Relaxed structures from a DFT study of Mo on Si's site at the perfect 60° dislocation in Si (Fd-3m)

They can include metastable forms and reference structures, such as a clean host or a free molecule. Learned potentials proposed many of the starting structures, and made any amorphous part.

The defect in the dipole's cell (MoSi575, charge -2), relaxed in r2SCAN with forces of up to 0.12 eV/Å left:
576
Lattice="18.2425 -18.9558 -1.0481 21.6862 18.9558 0.6063 0 0 15.3992" pbc="T T T"
Si 23.835 -0.39 -0.168
Si 17.627 -2.762 -0.065
Si 19.835 -16.203 0.012
Si 22.112 -15.392 0.023
Si 20.059 -6.716 0.048
Si 22.272 -5.915 0.045
Si 15.476 -3.598 0.004
Si 22.125 -3.548 -0.037
Si 24.342 -2.73 -0.016
Si 15.498 -15.442 0.07
Si 15.653 -13.09 0.136
Si 22.287 -13.027 0.071
Si 17.858 -12.252 0.089
Si 24.556 -12.261 0.109
Si 17.902 -9.892 0.106
Si 24.605 -9.868 0.105
Si 20.113 -9.08 0.08
Si 13.502 -6.831 0.146
Si 26.852 -6.643 0.113
Si 15.644 -5.95 0.086
Si 29.115 -3.306 0.103
Si 11.283 -3.178 0.143
Si 13.552 -9.15 0.177
Si 26.857 -9.069 0.162
Si 29.102 -5.758 0.17
Si 11.352 -9.878 0.345
Si 10.874 -0.929 0.328
Si 31.528 -2.61 0.368
Si 32.122 -0.263 0.436
Si 9.12 -6.144 0.481
Si 38.777 -0.435 0.518
Si 34.44 0.405 0.525
Si 6.902 -6.785 0.599
Si 9.126 -3.856 0.588
Si 34.96 2.727 0.73
Si 4.958 -2.737 0.755
Si 30.828 3.877 0.926
Si 33.053 6.772 0.89
Si 5.407 -0.403 0.97
Si 7.684 0.317 1.036
Si 1.119 0.417 0.976
Si 30.835 6.157 1.032
Si 8.395 2.622 1.132
Si 28.603 9.86 1.133
Si 10.836 3.289 1.338
Si 10.843 5.743 1.292
Si 26.48 6.753 1.277
Si 13.087 9.054 1.309
Si 26.414 9.092 1.274
Si 24.284 13.069 1.344
Si 28.698 3.152 1.37
Si 24.485 3.536 1.436
Si 17.678 5.907 1.424
Si 24.325 5.897 1.356
Si 13.094 6.63 1.354
Si 19.891 6.704 1.419
Si 19.833 9.066 1.394
Si 15.338 9.858 1.37
Si 22.045 9.87 1.365
Si 22.081 12.231 1.391
Si 15.381 12.252 1.372
Si 17.649 13.015 1.413
Si 24.426 15.422 1.418
Si 29.272 0.862 1.478
Si 15.623 2.721 1.488
Si 22.318 2.742 1.526
Si 17.833 3.542 1.505
Si 17.811 15.381 1.465
Si 20.088 16.183 1.478
Si 13.969 -0.46 1.669
Si 20.537 -0.417 1.722
Si 27.28 -0.34 1.679
Si 16.11 0.384 1.656
Si 22.71 0.407 1.735
Si 18.771 -15.401 1.949
Si 18.76 -3.567 1.876
Si 25.568 -3.492 1.938
Si 14.37 -2.81 1.923
Si 20.946 -2.761 1.864
Si 16.538 -16.25 1.974
Si 18.948 -13.041 2.003
Si 21.182 -12.231 1.996
Si 21.233 -9.864 2.005
Si 16.811 -9.096 2.038
Si 23.469 -9.072 2.02
Si 16.744 -6.743 2.011
Si 23.433 -6.691 1.981
Si 18.929 -5.926 1.965
Si 25.67 -5.879 2.019
Si 12.354 -3.904 2.047
Si 27.832 -2.64 1.981
Si 14.61 -12.259 2.075
Si 14.628 -9.923 2.098
Si 27.979 -9.92 2.106
Si 30.231 -6.623 2.126
Si 12.433 -6.187 2.123
Si 32.513 -5.881 2.246
Si 10.242 -9.16 2.308
Si 32.638 -3.494 2.286
Si 10.226 -6.859 2.367
Si 34.972 -2.767 2.354
Si 35.473 -0.436 2.438
Si 5.852 -5.958 2.547
Si 8.103 -2.948 2.548
Si 37.745 0.374 2.458
Si 31.374 0.714 2.453
Si 5.911 -3.628 2.647
Si 34.019 3.626 2.69
Si 10.827 -0.895 2.774
Si 31.812 2.987 2.793
Si 34.093 5.954 2.787
Si 2.166 -0.396 2.901
Si 4.448 0.418 2.938
Si 8.546 -0.663 2.957
Si 4.957 2.748 2.994
Si 29.726 6.844 2.991
Si 29.698 9.145 3.042
Si 7.297 3.473 3.059
Si 7.427 5.862 3.091
Si 27.568 6.031 3.216
Si 9.712 6.602 3.193
Si 11.964 9.901 3.215
Si 25.317 9.912 3.197
Si 25.335 12.248 3.244
Si 12.145 2.622 3.318
Si 14.285 5.87 3.299
Si 21.017 5.912 3.346
Si 16.519 6.685 3.337
Si 23.21 6.707 3.285
Si 16.477 9.064 3.304
Si 23.142 9.066 3.275
Si 18.714 9.853 3.319
Si 18.758 12.219 3.333
Si 20.994 13.023 3.327
Si 25.56 2.77 3.391
Si 14.393 3.489 3.377
Si 21.182 3.555 3.432
Si 27.639 3.7 3.371
Si 21.162 15.383 3.391
Si 23.398 16.226 3.371
Si 12.679 0.302 3.496
Si 18.998 2.745 3.45
Si 17.218 -0.426 3.625
Si 19.382 0.398 3.615
Si 26.126 0.468 3.604
Si 23.946 -0.398 3.658
Si 15.486 -3.602 3.849
Si 22.118 -3.553 3.809
Si 17.634 -2.768 3.791
Si 24.337 -2.744 3.829
Si 19.839 -16.201 3.862
Si 15.503 -15.44 3.917
Si 22.111 -15.385 3.871
Si 22.287 -13.023 3.92
Si 17.865 -12.253 3.94
Si 20.114 -9.082 3.929
Si 20.058 -6.718 3.895
Si 15.643 -5.957 3.941
Si 22.272 -5.92 3.893
Si 11.207 -2.996 3.857
Si 15.659 -13.084 3.98
Si 24.554 -12.258 3.957
Si 17.904 -9.892 3.956
Si 24.603 -9.868 3.954
Si 26.857 -9.074 4.012
Si 13.513 -6.871 4.05
Si 26.85 -6.651 3.968
Si 29.101 -5.774 4.03
Si 29.107 -3.327 3.977
Si 13.555 -9.182 4.056
Si 11.347 -9.902 4.2
Si 31.526 -2.662 4.213
Si 9.128 -6.091 4.32
Si 6.91 -6.744 4.446
Si 9.118 -3.792 4.413
Si 38.787 -0.443 4.373
Si 32.159 -0.348 4.352
Si 34.466 0.395 4.381
Si 4.981 -2.74 4.621
Si 34.963 2.728 4.586
Si 33.037 6.745 4.744
Si 1.106 0.423 4.82
Si 30.822 3.794 4.791
Si 5.501 -0.414 4.862
Si 30.82 6.092 4.872
Si 7.85 0.295 4.974
Si 8.425 2.628 4.993
Si 28.597 9.903 4.986
Si 10.848 5.746 5.147
Si 26.434 6.852 5.101
Si 26.395 9.165 5.112
Si 10.85 3.296 5.196
Si 24.306 5.933 5.214
Si 13.097 6.631 5.205
Si 13.088 9.054 5.16
Si 19.833 9.068 5.244
Si 15.34 9.853 5.222
Si 22.047 9.869 5.211
Si 15.384 12.243 5.226
Si 22.082 12.232 5.24
Si 24.291 13.06 5.196
Si 15.611 2.721 5.335
Si 28.734 2.982 5.318
Si 24.455 3.577 5.302
Si 17.675 5.905 5.274
Si 19.89 6.704 5.269
Si 17.651 13.007 5.264
Si 17.818 15.37 5.318
Si 24.44 15.419 5.277
Si 20.088 16.178 5.327
Si 22.306 2.748 5.37
Si 17.827 3.537 5.354
Si 13.834 -0.504 5.492
Si 20.559 -0.416 5.542
Si 16.002 0.373 5.491
Si 22.728 0.406 5.528
Si 27.272 -0.324 5.626
Si 18.763 -3.571 5.729
Si 20.948 -2.762 5.712
Si 16.545 -16.248 5.823
Si 18.777 -15.404 5.801
Si 21.183 -12.235 5.85
Si 23.425 -6.701 5.833
Si 18.935 -5.929 5.816
Si 12.282 -3.736 5.81
Si 25.55 -3.508 5.789
Si 14.372 -2.812 5.761
Si 27.8 -2.645 5.84
Si 18.95 -13.044 5.856
Si 14.617 -12.281 5.928
Si 21.23 -9.869 5.857
Si 16.812 -9.097 5.888
Si 23.466 -9.08 5.871
Si 16.751 -6.743 5.862
Si 12.385 -6.061 5.939
Si 25.66 -5.89 5.872
Si 14.641 -9.954 5.958
Si 27.979 -9.92 5.958
Si 30.232 -6.628 5.984
Si 10.245 -9.141 6.147
Si 32.516 -5.888 6.099
Si 32.643 -3.504 6.146
Si 10.217 -6.838 6.206
Si 34.979 -2.772 6.204
Si 35.493 -0.445 6.301
Si 37.76 0.374 6.313
Si 31.385 0.652 6.303
Si 5.866 -5.945 6.407
Si 8.164 -2.945 6.423
Si 29.101 0.886 6.397
Si 5.955 -3.613 6.513
Si 34.026 3.617 6.551
Si 34.095 5.945 6.636
Si 2.132 -0.394 6.739
Si 31.833 2.94 6.655
Si 4.4 0.429 6.752
Si 4.951 2.752 6.839
Si 29.718 6.857 6.816
Si 8.747 -0.718 6.916
Si 7.294 3.486 6.901
Si 7.424 5.87 6.937
Si 29.704 9.158 6.876
Si 27.511 6.18 7.031
Si 9.71 6.606 7.043
Si 27.583 3.899 7.117
Si 23.201 6.727 7.143
Si 23.138 9.082 7.131
Si 11.965 9.898 7.068
Si 25.319 9.919 7.067
Si 25.345 12.256 7.105
Si 12.149 2.592 7.177
Si 25.574 2.79 7.223
Si 14.392 3.478 7.231
Si 14.284 5.863 7.152
Si 21.016 5.913 7.198
Si 16.518 6.682 7.19
Si 16.476 9.063 7.158
Si 18.713 9.853 7.171
Si 18.754 12.22 7.189
Si 20.991 13.021 7.178
Si 21.151 15.381 7.243
Si 23.382 16.225 7.215
Si 18.996 2.744 7.299
Si 21.18 3.553 7.284
Si 17.217 -0.422 7.435
Si 12.743 0.276 7.423
Si 19.393 0.396 7.435
Si 25.97 0.437 7.448
Si 23.828 -0.402 7.498
Si 17.626 -2.763 7.634
Si 19.834 -16.206 7.721
Si 22.111 -15.395 7.728
Si 20.055 -6.721 7.748
Si 22.266 -5.924 7.745
Si 15.475 -3.599 7.703
Si 22.111 -3.559 7.66
Si 24.32 -2.739 7.676
Si 15.516 -15.446 7.772
Si 15.66 -13.093 7.838
Si 22.286 -13.03 7.774
Si 17.863 -12.254 7.791
Si 24.555 -12.265 7.811
Si 17.902 -9.894 7.807
Si 24.602 -9.873 7.807
Si 20.111 -9.084 7.781
Si 13.5 -6.833 7.845
Si 26.848 -6.651 7.819
Si 15.643 -5.952 7.785
Si 29.099 -3.314 7.828
Si 11.285 -3.174 7.843
Si 13.55 -9.152 7.876
Si 26.855 -9.075 7.864
Si 29.098 -5.766 7.88
Si 11.349 -9.881 8.042
Si 10.875 -0.926 8.028
Si 31.532 -2.647 8.063
Si 9.12 -6.137 8.182
Si 32.217 -0.343 8.224
Si 6.902 -6.773 8.301
Si 9.127 -3.85 8.288
Si 38.764 -0.435 8.255
Si 34.495 0.383 8.253
Si 34.987 2.714 8.432
Si 4.957 -2.737 8.457
Si 30.809 3.847 8.607
Si 33.045 6.769 8.581
Si 5.404 -0.402 8.671
Si 7.682 0.317 8.736
Si 1.111 0.414 8.694
Si 30.828 6.133 8.697
Si 29.044 0.938 8.849
Si 8.394 2.622 8.832
Si 28.595 9.876 8.836
Si 28.645 3.187 9.028
Si 10.837 3.289 9.038
Si 10.843 5.742 8.992
Si 26.429 6.838 8.994
Si 13.089 9.05 9.01
Si 26.392 9.152 8.988
Si 24.284 13.068 9.046
Si 24.462 3.583 9.137
Si 17.68 5.907 9.126
Si 24.297 5.936 9.067
Si 13.096 6.627 9.054
Si 19.893 6.705 9.121
Si 19.833 9.068 9.095
Si 15.339 9.857 9.077
Si 22.044 9.875 9.066
Si 22.079 12.234 9.092
Si 15.381 12.252 9.087
Si 17.649 13.015 9.121
Si 24.425 15.421 9.119
Si 15.625 2.721 9.189
Si 22.312 2.749 9.223
Si 17.836 3.542 9.207
Si 17.809 15.381 9.186
Si 20.086 16.182 9.187
Si 13.973 -0.46 9.37
Si 20.529 -0.415 9.407
Si 27.183 -0.299 9.396
Si 16.115 0.384 9.357
Si 22.7 0.405 9.406
Si 18.758 -3.569 9.576
Si 25.55 -3.494 9.635
Si 14.372 -2.81 9.624
Si 20.943 -2.76 9.562
Si 16.527 -16.254 9.69
Si 18.763 -15.404 9.657
Si 18.944 -13.044 9.708
Si 21.179 -12.234 9.699
Si 21.23 -9.867 9.706
Si 16.805 -9.101 9.737
Si 23.466 -9.076 9.721
Si 16.741 -6.747 9.711
Si 23.427 -6.697 9.682
Si 18.926 -5.929 9.666
Si 25.66 -5.88 9.719
Si 12.355 -3.903 9.746
Si 27.793 -2.611 9.683
Si 14.598 -12.271 9.77
Si 14.622 -9.933 9.796
Si 27.979 -9.922 9.808
Si 30.23 -6.632 9.83
Si 12.434 -6.186 9.822
Si 10.243 -9.159 10.004
Si 32.505 -5.87 9.96
Si 32.612 -3.476 10.019
Si 31.131 0.69 10.038
Si 10.227 -6.858 10.066
Si 34.95 -2.76 10.068
Si 8.105 -2.945 10.249
Si 35.404 -0.424 10.225
Si 37.702 0.375 10.198
Si 5.852 -5.954 10.252
Si 5.913 -3.625 10.349
Si 31.805 2.911 10.439
Si 34.002 3.597 10.368
Si 10.829 -0.894 10.474
Si 34.079 5.93 10.471
Si 2.17 -0.399 10.61
Si 4.451 0.417 10.642
Si 8.549 -0.661 10.657
Si 4.958 2.748 10.698
Si 29.729 6.838 10.663
Si 29.702 9.14 10.731
Si 7.298 3.472 10.76
Si 7.427 5.861 10.792
Si 27.549 6.092 10.894
Si 9.712 6.601 10.894
Si 11.965 9.895 10.914
Si 25.31 9.932 10.921
Si 12.146 2.622 11.018
Si 27.627 3.78 11.043
Si 14.287 5.869 11
Si 16.521 6.684 11.039
Si 23.201 6.727 10.999
Si 16.478 9.063 11.009
Si 23.136 9.081 10.984
Si 18.715 9.852 11.022
Si 18.759 12.218 11.039
Si 25.333 12.262 10.958
Si 20.995 13.022 11.031
Si 25.565 2.788 11.064
Si 14.396 3.487 11.078
Si 21.19 3.557 11.137
Si 21.016 5.915 11.052
Si 21.162 15.381 11.097
Si 23.399 16.222 11.075
Si 12.682 0.302 11.196
Si 19.004 2.746 11.155
Si 17.227 -0.425 11.326
Si 23.9 -0.391 11.346
Si 19.394 0.399 11.316
Si 26.056 0.466 11.301
Si 15.487 -3.605 11.55
Si 22.118 -3.551 11.509
Si 17.636 -2.769 11.492
Si 24.332 -2.73 11.53
Si 19.837 -16.201 11.566
Si 15.463 -15.449 11.62
Si 22.11 -15.385 11.573
Si 22.286 -13.023 11.621
Si 17.85 -12.258 11.64
Si 20.109 -9.084 11.63
Si 20.056 -6.719 11.595
Si 15.641 -5.961 11.641
Si 22.269 -5.918 11.593
Si 11.207 -2.996 11.556
Si 15.64 -13.093 11.681
Si 24.553 -12.258 11.657
Si 17.898 -9.897 11.656
Si 24.602 -9.868 11.654
Si 26.853 -9.072 11.712
Si 13.51 -6.878 11.749
Si 26.844 -6.649 11.667
Si 29.092 -5.777 11.72
Si 29.093 -3.338 11.661
Si 13.548 -9.192 11.754
Si 11.341 -9.919 11.893
Si 31.461 -2.598 11.921
Si 9.131 -6.092 12.019
Si 6.914 -6.75 12.145
Si 9.12 -3.792 12.113
Si 38.781 -0.441 12.084
Si 31.782 -0.212 12.147
Si 34.239 0.42 12.121
Si 4.984 -2.739 12.323
Si 34.91 2.717 12.291
Si 30.861 3.744 12.438
Si 33.028 6.722 12.43
Si 1.104 0.423 12.524
Si 30.814 6.051 12.533
Si 5.51 -0.415 12.562
Si 7.856 0.295 12.674
Si 8.428 2.628 12.693
Si 28.606 9.895 12.682
Si 28.792 2.831 12.829
Si 10.849 5.746 12.847
Si 26.446 6.846 12.81
Si 26.404 9.163 12.826
Si 10.851 3.296 12.896
Si 24.313 5.939 12.917
Si 13.098 6.63 12.905
Si 13.088 9.053 12.86
Si 19.833 9.065 12.947
Si 15.338 9.856 12.924
Si 22.046 9.871 12.92
Si 15.381 12.248 12.93
Si 22.083 12.232 12.946
Si 24.291 13.063 12.908
Si 15.614 2.721 13.036
Si 24.483 3.587 12.983
Si 17.677 5.902 12.978
Si 19.89 6.702 12.974
Si 17.649 13.01 12.966
Si 17.809 15.373 13.024
Si 24.443 15.42 12.984
Si 20.083 16.179 13.03
Si 22.328 2.757 13.076
Si 17.831 3.535 13.057
Si 13.838 -0.504 13.193
Si 27.267 -0.29 13.213
Si 16.008 0.373 13.192
Si 22.738 0.417 13.242
Si 20.569 -0.409 13.255
Si 18.767 -3.569 13.431
Si 20.953 -2.758 13.414
Si 16.524 -16.247 13.52
Si 18.763 -15.403 13.498
Si 21.18 -12.232 13.548
Si 23.433 -6.689 13.533
Si 18.934 -5.929 13.516
Si 12.283 -3.737 13.51
Si 25.573 -3.467 13.486
Si 14.373 -2.813 13.461
Si 27.823 -2.591 13.506
Si 18.943 -13.043 13.554
Si 14.594 -12.292 13.628
Si 21.231 -9.864 13.556
Si 16.806 -9.102 13.587
Si 23.468 -9.071 13.571
Si 16.75 -6.745 13.561
Si 12.387 -6.062 13.638
Si 25.666 -5.863 13.57
Si 14.632 -9.962 13.657
Si 27.979 -9.917 13.656
Si 30.231 -6.624 13.675
Si 10.254 -9.145 13.844
Si 32.507 -5.865 13.794
Si 32.615 -3.469 13.834
Si 10.22 -6.841 13.904
Si 34.957 -2.756 13.898
Si 35.419 -0.417 13.969
Si 37.718 0.379 14
Si 5.869 -5.952 14.107
Si 8.165 -2.946 14.123
Si 5.957 -3.618 14.213
Si 30.767 0.767 14.186
Si 33.959 3.594 14.251
Si 34.068 5.924 14.335
Si 2.147 -0.393 14.432
Si 4.409 0.43 14.448
Si 31.752 2.909 14.379
Si 4.955 2.754 14.537
Si 29.782 6.845 14.501
Si 8.748 -0.72 14.616
Si 7.297 3.488 14.6
Si 7.425 5.872 14.636
Si 29.716 9.149 14.569
Mo 28.286 1.426 14.733
Si 27.601 6.124 14.688
Si 9.711 6.608 14.742
Si 27.598 3.823 14.84
Si 23.211 6.718 14.85
Si 23.144 9.074 14.835
Si 11.965 9.902 14.764
Si 25.327 9.907 14.778
Si 25.35 12.248 14.812
Si 12.148 2.59 14.876
Si 25.584 2.757 14.893
Si 14.391 3.477 14.931
Si 14.282 5.862 14.852
Si 21.021 5.911 14.901
Si 16.516 6.68 14.888
Si 16.475 9.06 14.855
Si 18.711 9.85 14.871
Si 18.755 12.216 14.886
Si 20.99 13.02 14.879
Si 21.154 15.379 14.94
Si 23.384 16.228 14.914
Si 19.004 2.744 15.002
Si 21.191 3.552 14.986
Si 17.222 -0.421 15.139
Si 12.742 0.274 15.122
Si 26.014 0.319 15.08
Si 19.4 0.397 15.146
